Simulation summary

PBEsol gives Au2 Mg1 Sn2 Sr1 in P-3m1 an electronic density of states near the Fermi level (within about 0.2 eV) of 0.339 states/eV per atom, an arithmetic mean of the Voigt and Reuss shear moduli of 20.61 GPa, a VRH-averaged elastic modulus E of 55.71 GPa, an elastic tensor component C11 of 127.7 GPa, an elastic tensor component C12 of 78.24 GPa and an elastic tensor component C13 of 31.66 GPa. r2SCAN+SOC predicts that Zr2PdAu3Al2 in P3m1 has an electronic density of states near the Fermi level (within about 0.2 eV) of 0.499 states/eV per atom. BEEF-vdW predicts that S4 Sn1 V1 in P2/m (remark: doubtful: it relaxed to a cell whose proportions differ from the given one's by over 8%) has an electronic density of states near the Fermi level (within about 0.2 eV) of 0.474 states/eV per atom, a spin polarization near the Fermi level of 81.12 % and a largest atomic spin magnetic moment of 0.962 μB. PBEsol predicts that C1 Hf4 N3 in Pmmm has an electronic density of states near the Fermi level (within about 0.2 eV) of 0.285 states/eV per atom, an arithmetic mean of the Voigt and Reuss shear moduli of 185.0 GPa, a VRH-averaged elastic modulus E of 455.6 GPa, a Poisson's ratio ν_H in the Hill approximation of 0.231, a polycrystalline longitudinal sound velocity of 6.190 km s⁻¹ and a v_t (polycrystal) of 3.661 km s⁻¹. r2SCAN+rVV10 predicts that Pt2NiAl in P4/mmm has an electronic density of states near the Fermi level (within about 0.2 eV) of 0.845 states/eV per atom and a mean Fermi velocity ⟨v_F⟩ of 3.010 10⁵ m/s. LDA (VWN) gives RuRh4Al5 in P4/mmm an electronic density of states near the Fermi level (within about 0.2 eV) of 0.234 states/eV per atom. HSE03 gives Ag2 Mg3 Rh1 in P4/mmm an electronic density of states near the Fermi level (within about 0.2 eV) of 0.241 states/eV per atom. r2SCAN+SOC gives ordered Hf0.5Zr0.5WSi2 in Pm an electronic density of states near the Fermi level (within about 0.2 eV) of 0.228 states/eV per atom. r2SCAN predicts that Cu1 Hf1 in Pmma has an electronic density of states near the Fermi level (within about 0.2 eV) of 1.287 states/eV per atom, a mean Fermi velocity ⟨v_F⟩ of 2.270 10⁵ m/s, a direction-averaged Drude plasma frequency of 4.023 eV and a ρ_0λ averaged over transport directions of 9.381 10⁻¹⁶ Ω m². optB88-vdW predicts that Mg1 Ni3 S4 in P-43m (at the lattice parameters of MnNi3S4) has an electronic density of states near the Fermi level (within about 0.2 eV) of 0.870 states/eV per atom. r2SCAN+SOC gives ZrTaIr6 in P4/mmm an electronic density of states near the Fermi level (within about 0.2 eV) of 0.482 states/eV per atom. r2SCAN gives Ca2 Ni2 Rh1 in Immm an electronic density of states near the Fermi level (within about 0.2 eV) of 0.565 states/eV per atom, a direction-averaged Drude plasma frequency of 3.485 eV and a ρ_0λ averaged over transport directions of 20.48 10⁻¹⁶ Ω m². r2SCAN gives MgLa4Cu in P4/mmm (remark: doubtful) an electronic density of states near the Fermi level (within about 0.2 eV) of 1.267 states/eV per atom. PBEsol predicts that isoferroplatinum (FePt3) (-1.6% equibiaxial strain in (001)) (remark: not the ground state) has an electronic density of states near the Fermi level (within about 0.2 eV) of 1.175 states/eV per atom, a mean Fermi velocity ⟨v_F⟩ of 3.079 10⁵ m/s, a spin polarization near the Fermi level of -40.66 %, a largest atomic spin magnetic moment of 3.235 μB, an energy relative to the unstrained structure of 8.159 meV per atom and an average of the two in-plane principal stresses (tension taken as positive) of -5.815 GPa. In experiments on unstrained FePt3 (Pm-3m), the ordered moment is 3.3 μB (for Fe). SCAN+rVV10 gives Ga6 Sc1 Zr2 in P6/mmm an electronic density of states near the Fermi level (within about 0.2 eV) of 0.338 states/eV per atom. PBEsol predicts that IrRu7 in Fm-3m (on the lattice of IrPt7) has an electronic density of states near the Fermi level (within about 0.2 eV) of 1.146 states/eV per atom. HSE06 predicts that C1 N3 Ti3 V1 in P4mm has an electronic density of states near the Fermi level (within about 0.2 eV) of 0.356 states/eV per atom. rVV10 predicts that 1T-vanadium diselenide (+1.6% equibiaxial strain in (0001)) has an electronic density of states near the Fermi level (within about 0.2 eV) of 0.634 states/eV per atom, a mean Fermi velocity ⟨v_F⟩ of 1.930 10⁵ m/s, a spin polarization near the Fermi level of 41.61 %, a largest atomic spin magnetic moment of 1.022 μB, an energy relative to the unstrained structure of 2.786 meV per atom and an average of the two in-plane principal stresses (tension taken as positive) of 1.209 GPa. r2SCAN+rVV10 predicts that Au1 Cu1 Pd1 Sn2 in P3m1 has an electronic density of states near the Fermi level (within about 0.2 eV) of 0.269 states/eV per atom. HSE12s predicts that Ba1 Rh2 Sn1 in R-3m has an electronic density of states near the Fermi level (within about 0.2 eV) of 0.328 states/eV per atom and a mean Fermi velocity ⟨v_F⟩ of 6.598 10⁵ m/s. r2SCAN+SOC gives Ge3 Ti2 Zn1 in Amm2 (-2% equibiaxial strain in (100)) an electronic density of states near the Fermi level (within about 0.2 eV) of 0.464 states/eV per atom, an energy relative to the unstrained structure of 8.341 meV per atom and an average of the two in-plane principal stresses (tension taken as positive) of -4.441 GPa. r2SCAN+SOC predicts that Al4 Au1 Cu3 in P4/mmm has an electronic density of states near the Fermi level (within about 0.2 eV) of 0.261 states/eV per atom. r2SCAN predicts that C1 Ta1 Ti1 in P31m has an electronic density of states near the Fermi level (within about 0.2 eV) of 0.656 states/eV per atom. PBEsol predicts that ordered Ta0.5Nb0.5 in Cmme has an electronic density of states near the Fermi level (within about 0.2 eV) of 1.433 states/eV per atom, a mean Fermi velocity ⟨v_F⟩ of 4.439 10⁵ m/s, a direction-averaged Drude plasma frequency of 8.371 eV and a ρ_0λ averaged over transport directions of 4.375 10⁻¹⁶ Ω m². rVV10 gives TiNbSe4 in P-3m1 an electronic density of states near the Fermi level (within about 0.2 eV) of 0.538 states/eV per atom, an arithmetic mean of the Voigt and Reuss shear moduli of 24.76 GPa, a VRH-averaged elastic modulus E of 61.82 GPa, an elastic tensor component C11 of 112.8 GPa, an elastic tensor component C12 of 27.92 GPa and an elastic tensor component C13 of 17.14 GPa. WC gives Au1 La2 Si2 Zn1 in P-6m2 an electronic density of states near the Fermi level (within about 0.2 eV) of 0.891 states/eV per atom. LAK gives InGeAlTe3 in P3m1 (remark: doubtful: it relaxed to a cell whose proportions differ from the given one's by over 8%) an electronic density of states near the Fermi level (within about 0.2 eV) of 0.108 states/eV per atom. r2SCAN+SOC gives Al1 Cu1 in Cmme (at the lattice parameters of AgAl) (remark: doubtful) an electronic density of states near the Fermi level (within about 0.2 eV) of 0.312 states/eV per atom. r2SCAN gives MgScCu4 in F-43m (+2% uniaxial strain along [111]) an electronic density of states near the Fermi level (within about 0.2 eV) of 0.495 states/eV per atom, an energy relative to the unstrained structure of 3.208 meV per atom and a tension-positive uniaxial stress of 3.449 GPa. HISS gives ordered Ge0.1Sn0.9 in R3m (+3% equibiaxial strain in (0001)) an electronic density of states near the Fermi level (within about 0.2 eV) of 0.048 states/eV per atom, an energy relative to the unstrained structure of 20.05 meV per atom and an average of the two in-plane principal stresses (tension taken as positive) of 3.057 GPa. r2SCAN+SOC predicts that P3 Y2 Zr1 in I4/mmm (-1% equibiaxial strain in (001)) has an electronic density of states near the Fermi level (within about 0.2 eV) of 0.249 states/eV per atom, an energy relative to the unstrained structure of 3.786 meV per atom and an average of the two in-plane principal stresses (tension taken as positive) of -2.916 GPa. optB86b-vdW predicts that PdTeSe in P3m1 has an electronic density of states near the Fermi level (within about 0.2 eV) of 0.451 states/eV per atom and a mean Fermi velocity ⟨v_F⟩ of 6.141 10⁵ m/s.